Calculated properties

## FeNaO₂ [C2/m], +2% biaxial strain in the (001) plane
HSE results
max. atomic spin moment ms: 4.195 μB
experiment: unstrained FeNaO2 (β, Pna21): ordered moment = 4.2 μB (for Fe, 290 K)